Compound, Space group, System, Method, Calculated bandgap [eV], observed
MgNi2In, "P4/mmm, #123", -, hybrid DFT (HSE06), 0.00, -
Pt3S, "Cmcm, #63", -, BEEF-vdW, 0.00, -
Sn3SiGe4, "Amm2, #38", -, rev-vdW-DF2, 0.00, -
InAl2PAs2, "I-4m2, #119", -, GW (G₀W₀@PBE), 1.93, -
LiSc2TaO6, R3, +0.75% biaxial strain in the (0001) plane, QSGW, 7.65, -
tungstenite (WS2), "P63/mmc, #194", "under biaxial strain of +2% in the (0001) plane, other dimensions fixed", DD-r2SCANH, 1.24, "unstrained WS2 (P63/mmc): band gap = 1.4 eV (indirect, bulk)"
MoRuGe, "P-6m2, #187", -, HSE12s, 0.00, -
AcKSe2, "R-3m, #166", -, DFT-PBEsol, 2.38, -
cubic KTaO3, -, -, GLLB-SC, 4.44, band gap = 3.5 eV (n-type)
Ba2GeO4, "I4/mmm, #139", -, hybrid DFT (HSE06), 4.14, -
CsHS, "P21/m, #11", -0.5% isotropic strain within the (010) plane, hybrid DFT (HSE06), 4.27, -
VCr2, "Fd-3m, #227", -, AM05, 0.00, -
ZnMg4Se2Te3, "I-4m2, #119", -, DFT (r2SCAN), 2.18, -
Y2O2Te, I4/mmm, -0.8% uniaxial strain along [100], SCAN0, 2.52, -
Sc2ZnTiO6, "R-3, #148", -, DFT (r2SCAN), 3.39, -
GaNbO4, "F-43m, #216", -, mBEEF, 5.39, -